HSE12 gives tetragonal Li$_{3}$AgPb$_{4}$Te$_{4}$F$_{4}$ (#121) (remark: doubtful: it includes the strain energy of another functional's geometry) an AgPbTeF–LiPbTeF mixing energy (P4/nmm endmembers as reference) of -3.584 meV per atom.